First-principles data

With LDA, we obtain for BaCdGa (space group P-6m2) a D_calc of 6.38 g/cm3 and a total density of states (TDOS) at E_F of 0.69 per eV per atom. Calculations on CsBrF2 (space group C2/m) with r2SCAN+rVV10 yield a D_calc of 4.58 g/cm3 and a cohesive energy per atom of 2.95 eV per atom. Calculations on trigonal CdNiF6 (space group P312, #149) with r2SCAN+U yield a D_calc of 4.75 g/cm3 and a formation energy with respect to competing phases of 8 meV atom⁻¹. In experiments on PbZrO3 (Pbam), the density is 8.3 g/cm³. Calculations on orthorhombic PbZrO3 (space group Pnma, #62) with r2SCAN+rVV10 yield a D_calc of 8.22 g/cm3, a formation energy with respect to competing phases of 35 meV atom⁻¹ and a cohesive energy per atom of 6.28 eV per atom. Calculations on tetragonal SrRh2P2 (space group I4/mmm, #139) with r²SCAN yield a D_calc of 6.38 g/cm3, a formation energy with respect to competing phases of 50 meV atom⁻¹ and a total density of states (TDOS) at E_F of 0.60 per eV per atom. Calculations on La2GaAl2Sn (space group Imm2) with r²SCAN yield a D_calc of 5.59 g/cm3, a formation energy with respect to competing phases of -17 meV atom⁻¹, a cohesive energy per atom of 4.24 eV per atom and a total density of states (TDOS) at E_F of 0.33 per eV per atom. With r2SCAN+rVV10, we obtain for orthorhombic GaOCl (space group Pca21, #29) a D_calc of 3.44 g/cm3, a formation energy with respect to competing phases of 2 meV atom⁻¹ and a cohesive energy per atom of 4.20 eV per atom. Calculations on Ba2PtIrN2 (space group P42/mnm) with r²SCAN yield a D_calc of 9.12 g/cm3, a formation energy with respect to competing phases of -37 meV atom⁻¹, a cohesive energy per atom of 5.16 eV per atom and a total density of states (TDOS) at E_F of 0.37 per eV per atom.